DFT results

Task: estimate the PBEsol+DMFT result for monoclinic CuV2Te4 (space group No. 12).
Answer: calculated VBM–CBM gap 0.0 eV

Q: What does HISS+SOC give for SrGaSi (space group P-6m2)?
A: The calculated VBM–CBM gap is 0.0 eV.

Q: What does DFT-LDA give for tetragonal Hf3Se2 (space group No. 139) (at the lattice parameters of Hf3Te2)?
A: The calculated VBM–CBM gap is 0.0 eV.

Q: What does hybrid DFT (HSE06) give for trigonal V4Cu2CN (space group No. 164)?
A: The calculated VBM–CBM gap is 0.0 eV.

Task: estimate the hybrid DFT (HSE06) result for BeCu2SnTe4 (space group I-42m) (remark: doubtful).
Answer: calculated VBM–CBM gap 0.5 eV

Task: estimate the hybrid DFT (HSE06) result for Ca4La4IrRu (space group I4/mmm) (+1% biaxial strain in the (001) plane).
Answer: calculated VBM–CBM gap 0.0 eV

Task: estimate the HISS result for cubic RbTaF6 (space group No. 225) (uniaxially strained by -1% along [001]).
Answer: calculated VBM–CBM gap 9.9 eV

Q: What does HISS give for orthorhombic LaZnAl2Si (space group No. 42)?
A: The calculated VBM–CBM gap is 0.0 eV.

Task: estimate the hybrid DFT (HSE06) result for Mg2Zn4SeS4Te (space group P3).
Answer: calculated VBM–CBM gap 3.1 eV

Task: estimate the WC result for monoclinic Mg3Zn3S2Se4 (space group No. 8) (uniaxially strained by -1% along [010]).
Answer: calculated VBM–CBM gap 2.0 eV

Q: What does hybrid DFT (HSE06) give for monoclinic MgZn5CdTe7 (space group No. 8)?
A: The calculated VBM–CBM gap is 2.1 eV.

Q: What does B1WC give for rhombohedral ZnHfO3 (space group No. 148)?
A: The calculated VBM–CBM gap is 5.4 eV.